{"formula": "chalcopyrite copper indium ditelluride (110) surface", "case": "d_slab = 6.6 Å", "xc": "PBEsol", "mean distance to the closest neighbouring atom [Å]": 2.569, "film thickness (nucleus to nucleus) [Å]": 4.740, "minimum nearest-neighbour distance [Å]": 2.493}
{"formula": "InGaSSe", "sg": "R3m", "case": "sheet, 3 layers", "xc": "PBE+D3(BJ)", "mean distance to the closest neighbouring atom [Å]": 2.513, "thickness d from the bottommost to the topmost atom [Å]": 21.06, "average layer-to-layer distance [Å]": 8.010}
{"formula": "lithium orthotellurate (10-11) surface", "sg": "R-3, rhombohedral", "case": "d_slab = 15.0 Å", "xc": "PBE", "mean distance to the closest neighbouring atom [Å]": 1.928, "film thickness (nucleus to nucleus) [Å]": 13.62, "minimum nearest-neighbour distance [Å]": 1.852}
{"formula": "sinoite (disilicon dinitride oxide)", "case": "(110) surface plane, d_slab = 14.1 Å", "xc": "PBEsol", "mean distance to the closest neighbouring atom [Å]": 1.659, "film thickness (nucleus to nucleus) [Å]": 12.51, "minimum nearest-neighbour distance [Å]": 1.606}
{"formula": "W2CoNi", "sg": "Pmmm", "case": "(110) surface, 8.7 Å film", "xc": "PBE", "mean distance to the closest neighbouring atom [Å]": 2.558, "film thickness (nucleus to nucleus) [Å]": 6.466, "minimum nearest-neighbour distance [Å]": 2.528}
{"formula": "titanium monosulphide (11-20) surface", "sg": "P-6m2, hexagonal", "case": "d_slab = 9.6 Å", "xc": "LDA", "mean distance to the closest neighbouring atom [Å]": 2.398, "film thickness (nucleus to nucleus) [Å]": 8.280, "minimum nearest-neighbour distance [Å]": 2.365}
{"formula": "NbMo2 (100) surface", "sg": "Fmmm, orthorhombic", "case": "d_slab = 6.3 Å", "xc": "PBEsol", "mean distance to the closest neighbouring atom [Å]": 2.591, "film thickness (nucleus to nucleus) [Å]": 4.819, "minimum nearest-neighbour distance [Å]": 2.552}
{"formula": "zinc-blende aluminium arsenide (110) surface", "sg": "F-43m, cubic", "case": "d_slab = 10.1 Å", "xc": "PBE", "mean distance to the closest neighbouring atom [Å]": 2.465, "film thickness (nucleus to nucleus) [Å]": 8.554, "minimum nearest-neighbour distance [Å]": 2.444}
{"formula": "TiWC (11-20) surface", "sg": "P3m1, trigonal", "case": "d_slab = 7.5 Å", "xc": "PBE", "mean distance to the closest neighbouring atom [Å]": 2.067, "film thickness (nucleus to nucleus) [Å]": 6.026, "minimum nearest-neighbour distance [Å]": 2.009}
{"formula": "Pb2SnS2Se (010) surface", "sg": "Cm, monoclinic", "case": "d_slab = 8.5 Å", "xc": "PBE", "mean distance to the closest neighbouring atom [Å]": 2.735, "film thickness (nucleus to nucleus) [Å]": 6.575, "minimum nearest-neighbour distance [Å]": 2.652}
{"formula": "HfTa2Ge2Si4 (001) surface", "sg": "C222, orthorhombic", "case": "d_slab = 6.7 Å", "xc": "PBEsol", "mean distance to the closest neighbouring atom [Å]": 2.641, "film thickness (nucleus to nucleus) [Å]": 4.728, "minimum nearest-neighbour distance [Å]": 2.593}
{"formula": "theta-tantalum(III) nitride (11-20) surface", "case": "d_slab = 8.8 Å", "xc": "PBEsol", "mean distance to the closest neighbouring atom [Å]": 2.145, "film thickness (nucleus to nucleus) [Å]": 7.141, "minimum nearest-neighbour distance [Å]": 2.052}
{"formula": "Fe2SeTe", "sg": "P-6m2", "case": "(11-20) surface, 8.0 Å film", "xc": "PBE", "mean distance to the closest neighbouring atom [Å]": 2.523, "film thickness (nucleus to nucleus) [Å]": 9.092, "minimum nearest-neighbour distance [Å]": 2.433}
{"formula": "Pb4SSe3 (110) surface", "sg": "P4/mmm, tetragonal", "case": "d_slab = 9.1 Å", "xc": "PBEsol", "mean distance to the closest neighbouring atom [Å]": 2.927, "film thickness (nucleus to nucleus) [Å]": 5.968, "minimum nearest-neighbour distance [Å]": 2.814}
{"formula": "GaAl4P5", "sg": "R3m", "case": "(11-20) surface, 5.8 Å film", "xc": "PBEsol", "mean distance to the closest neighbouring atom [Å]": 2.340, "film thickness (nucleus to nucleus) [Å]": 4.263, "minimum nearest-neighbour distance [Å]": 2.317}
{"formula": "TaVO5 (100) surface", "sg": "Pmn2_1, orthorhombic", "case": "d_slab = 3.8 Å", "xc": "PBE", "mean distance to the closest neighbouring atom [Å]": 1.760, "film thickness (nucleus to nucleus) [Å]": 2.662, "minimum nearest-neighbour distance [Å]": 1.621}
{"formula": "Ga6P3Sb2As (100) surface", "sg": "C2, monoclinic", "case": "d_slab = 12.3 Å", "xc": "r2SCAN", "mean distance to the closest neighbouring atom [Å]": 2.411, "film thickness (nucleus to nucleus) [Å]": 10.94, "minimum nearest-neighbour distance [Å]": 2.326}
{"formula": "NiTiO2Br2", "sg": "Pmm2, orthorhombic", "case": "two-dimensional structure, 1 monolayer", "xc": "rev-vdW-DF2", "mean distance to the closest neighbouring atom [Å]": 2.144, "thickness d from the bottommost to the topmost atom [Å]": 5.355, "unit-cell edge length a [Å]": 3.376, "lattice constant b [Å]": 3.845}
{"formula": "rock-salt titanium(III) nitride (001) surface", "sg": "Fm-3m, cubic", "case": "d_slab = 8.5 Å", "xc": "PBE", "mean distance to the closest neighbouring atom [Å]": 2.053, "film thickness (nucleus to nucleus) [Å]": 6.465, "minimum nearest-neighbour distance [Å]": 1.981}
{"formula": "BaPbSSe (11-20) surface", "sg": "R3m, rhombohedral", "case": "d_slab = 9.0 Å", "xc": "PBE", "mean distance to the closest neighbouring atom [Å]": 2.845, "film thickness (nucleus to nucleus) [Å]": 7.029, "minimum nearest-neighbour distance [Å]": 2.711}
{"formula": "MgZnO2 (11-20) surface", "sg": "P3m1, trigonal", "case": "d_slab = 4.9 Å", "xc": "PBE", "mean distance to the closest neighbouring atom [Å]": 1.926, "film thickness (nucleus to nucleus) [Å]": 3.324, "minimum nearest-neighbour distance [Å]": 1.887}
{"formula": "LiSbO2", "sg": "P4mm, tetragonal", "case": "two-dimensional structure, 1 monolayer", "xc": "rev-vdW-DF2", "mean distance to the closest neighbouring atom [Å]": 1.990, "thickness d from the bottommost to the topmost atom [Å]": 1.492, "unit-cell edge length a [Å]": 3.747}
{"formula": "Ga3Al2P3As2 (11-20) surface", "sg": "R3m, rhombohedral", "case": "d_slab = 5.8 Å", "xc": "LDA", "mean distance to the closest neighbouring atom [Å]": 2.351, "film thickness (nucleus to nucleus) [Å]": 4.487, "minimum nearest-neighbour distance [Å]": 2.300}
{"formula": "Co5Ni (001) surface", "sg": "P2/m, monoclinic", "case": "d_slab = 12.0 Å", "xc": "PBEsol", "mean distance to the closest neighbouring atom [Å]": 2.405, "film thickness (nucleus to nucleus) [Å]": 9.925, "minimum nearest-neighbour distance [Å]": 2.390}
{"formula": "CoAl7", "sg": "P2/m", "case": "(110) surface, 12.1 Å film", "xc": "PBEsol", "mean distance to the closest neighbouring atom [Å]": 2.567, "film thickness (nucleus to nucleus) [Å]": 11.29, "minimum nearest-neighbour distance [Å]": 2.403}
{"formula": "zinc-blende gallium monoarsenide (110) surface", "case": "d_slab = 8.1 Å", "xc": "PBE", "mean distance to the closest neighbouring atom [Å]": 2.471, "film thickness (nucleus to nucleus) [Å]": 6.615, "minimum nearest-neighbour distance [Å]": 2.457}
{"formula": "V2WGe6 (001) surface", "sg": "C222, orthorhombic", "case": "d_slab = 6.6 Å", "xc": "PBE", "mean distance to the closest neighbouring atom [Å]": 2.568, "film thickness (nucleus to nucleus) [Å]": 4.780, "minimum nearest-neighbour distance [Å]": 2.486}
{"formula": "ScAgCdAl", "sg": "F-43m", "case": "(110) surface, 9.4 Å film", "xc": "PBEsol", "mean distance to the closest neighbouring atom [Å]": 2.834, "film thickness (nucleus to nucleus) [Å]": 7.690, "minimum nearest-neighbour distance [Å]": 2.808}
{"formula": "dicobalt boride (101) surface", "sg": "I4/mcm, tetragonal", "case": "d_slab = 6.4 Å", "xc": "PBEsol", "mean distance to the closest neighbouring atom [Å]": 2.040, "film thickness (nucleus to nucleus) [Å]": 5.168, "minimum nearest-neighbour distance [Å]": 1.997}
{"formula": "carbon", "sg": "Fmmm, orthorhombic", "case": "two-dimensional structure, 2-layer", "xc": "rev-vdW-DF2", "mean distance to the closest neighbouring atom [Å]": 1.425, "thickness d from the bottommost to the topmost atom [Å]": 3.397, "average layer-to-layer distance [Å]": 3.397}
{"formula": "LiNiOS (11-20) surface", "sg": "R3m, rhombohedral", "case": "d_slab = 9.1 Å", "xc": "PBEsol", "mean distance to the closest neighbouring atom [Å]": 1.963, "film thickness (nucleus to nucleus) [Å]": 7.607, "minimum nearest-neighbour distance [Å]": 1.828}
{"formula": "HfZrN2", "sg": "I41/amd", "case": "(001) surface, 9.1 Å film", "xc": "PBE", "mean distance to the closest neighbouring atom [Å]": 2.211, "film thickness (nucleus to nucleus) [Å]": 7.017, "minimum nearest-neighbour distance [Å]": 2.114}